Calculated properties

r2SCAN run on MgZnPd6Cu4 (space group P-3m1), 2 + 2 superlattice finished: density = 9.950 g/cm³, mean distance to the nearest neighbour = 2.581 Å, lattice constant a = 4.260 Å, lattice constant c = 20.87 Å, mean distance from Mg to its 8 nearest neighbours = 2.625 Å, mean distance from Zn to its 8 nearest neighbours = 2.597 Å
r2SCAN run on BaMg₃Ag₂ (space group P6/mmm, No. 191) finished: density = 4.630 g/cm³, mean distance to the nearest neighbour = 3.033 Å, lattice constant a = 6.156 Å, lattice constant c = 4.655 Å, mean distance from Ba to its 18 nearest neighbours = 3.757 Å
PBEsol run on ScTiAu₂ (space group P2/m, No. 10), superlattice period 2 + 2 finished: density = 11.47 g/cm³, mean distance to the nearest neighbour = 2.774 Å, lattice constant a = 4.653 Å, lattice constant b = 3.169 Å, lattice constant c = 9.570 Å, β of the conventional cell = 92.66 °
r2SCAN run on ordered Hf₀.₅Zr₀.₅In₃ (space group P4/nmm, No. 129), superlattice period 2 + 2 finished: density = 8.974 g/cm³, mean distance to the nearest neighbour = 3.051 Å, lattice constant a = 4.315 Å, lattice constant c = 19.06 Å, mean distance from Zr to its 12 nearest neighbours = 3.167 Å, mean distance from Hf to its 12 nearest neighbours = 3.154 Å
r2SCAN run on TaPd₂Ni (space group I4/mmm, No. 139) finished: density = 13.18 g/cm³, mean distance to the nearest neighbour = 2.687 Å, lattice constant a = 3.800 Å, lattice constant c = 7.896 Å, mean distance from Pd to its 12 nearest neighbours = 2.722 Å
PBEsol run on Pd₂Pt₂NiCu₃ (space group P4/mmm, No. 123), superlattice period 2 + 2 finished: density = 13.56 g/cm³, mean distance to the nearest neighbour = 2.596 Å, lattice constant a = 3.850 Å, lattice constant c = 14.08 Å, mean distance from Pd to its 8 nearest neighbours = 2.602 Å, mean distance from Pt to its 8 nearest neighbours = 2.615 Å
r2SCAN run on hcp palladium (space group P6₃/mmc, No. 194) finished: density = 11.78 g/cm³, mean distance to the nearest neighbour = 2.738 Å, lattice constant a = 2.738 Å, lattice constant c = 4.621 Å, mean distance from Pd to its 12 nearest neighbours = 2.769 Å [experiment: Pd (Fm-3m): density = 12 g/cm³ (at STP)]
r2SCAN run on CdHgSn₂Se₂ (space group Pccm, No. 49), superlattice period 1 + 1 finished: density = 7.270 g/cm³, mean distance to the nearest neighbour = 2.847 Å, lattice constant a = 6.030 Å, lattice constant b = 9.017 Å, lattice constant c = 5.952 Å, mean distance from Hg to its 8 nearest neighbours = 3.227 Å
r2SCAN run on TiNbPt2Si2 (space group Pmc21), 1 + 1 superlattice finished: density = 10.85 g/cm³, mean distance to the nearest neighbour = 2.476 Å, lattice constant a = 3.803 Å, lattice constant b = 7.374 Å, lattice constant c = 6.406 Å, mean distance from Ti to its 15 nearest neighbours = 2.957 Å
r2SCAN run on B2 PdAl finished: density = 7.795 g/cm³, mean distance to the nearest neighbour = 2.643 Å, lattice constant a = 3.052 Å, mean distance from Al to its 8 nearest neighbours = 2.643 Å [experiment: density = 7.812 g/cm³ (cubic, phase stable above 1128 K, X-ray), a = 3.036 Å (CsCl type, high-temperature phase)]
PBEsol run on MnCoPt₂ (space group P4/mmm, No. 123) (remark: not the ground state) finished: density = 15.77 g/cm³, mean distance to the nearest neighbour = 2.646 Å, lattice constant a = 3.790 Å, lattice constant c = 3.694 Å, mean distance from Co to its 12 nearest neighbours = 2.657 Å
PBEsol run on Hf₂RuRh (space group P4/mmm, No. 123), superlattice period 3 + 3 finished: density = 13.90 g/cm³, mean distance to the nearest neighbour = 2.786 Å, lattice constant a = 3.198 Å, lattice constant c = 19.65 Å, mean distance from Rh to its 8 nearest neighbours = 2.805 Å, mean distance from Ru to its 8 nearest neighbours = 2.780 Å
PBEsol run on CoNiSi₂ (space group P2₁/m, No. 11), superlattice period 2 + 2 finished: density = 6.510 g/cm³, mean distance to the nearest neighbour = 2.319 Å, lattice constant a = 4.704 Å, lattice constant b = 2.848 Å, lattice constant c = 6.618 Å, β of the conventional cell = 90.10 °
r²SCAN+D3(BJ) run on TaSeS (space group R3m, No. 160), superlattice period 4 + 4 finished: density = 7.809 g/cm³, mean distance to the nearest neighbour = 2.530 Å, lattice constant a = 3.383 Å, lattice constant c = 75.15 Å, mean distance from Se to its 3 nearest neighbours = 2.579 Å, mean distance from S to its 3 nearest neighbours = 2.483 Å
r2SCAN run on Sr₂MnZnO₂SeS (space group P3m1, No. 156), superlattice period 1 + 1 finished: density = 4.454 g/cm³, mean distance to the nearest neighbour = 2.185 Å, lattice constant a = 4.012 Å, lattice constant c = 11.73 Å, mean distance from S to its 3 nearest neighbours = 2.475 Å, mean distance from Se to its 3 nearest neighbours = 2.505 Å
r2SCAN run on ordered Hf₀.₅Ti₀.₅V₃ (space group P4mm, No. 99), superlattice period 1 + 1 finished: density = 7.437 g/cm³, mean distance to the nearest neighbour = 2.623 Å, lattice constant a = 3.043 Å, lattice constant c = 12.83 Å, mean distance from Ti to its 13 nearest neighbours = 2.938 Å, mean distance from Hf to its 13 nearest neighbours = 2.999 Å
r2SCAN run on TiAg3 (space group Pmmn) finished: density = 9.136 g/cm³, mean distance to the nearest neighbour = 2.817 Å, lattice constant a = 4.726 Å, lattice constant b = 5.861 Å, lattice constant c = 4.875 Å, mean distance from Ag to its 12 nearest neighbours = 2.880 Å